| formula | case | theory | nearest-neighbour Ru–O distance, charge state -1 [Å] | ruthenium displacement from the lattice site in the -1 charge state [Å] | nearest-neighbour Ru–O distance, charge state -2 [Å] | ruthenium displacement from the lattice site in the -2 charge state [Å] | nearest-neighbour Ru–O distance, charge state -3 [Å] | ruthenium displacement from the lattice site in the -3 charge state [Å] |
|---|---|---|---|---|---|---|---|---|
| zircon (ZrSiO₄) | ruthenium substitutional on silicon (RuSi) | HSE | 1.88 | 0.00 | 1.95 | 0.01 | 1.97 | 0.94 |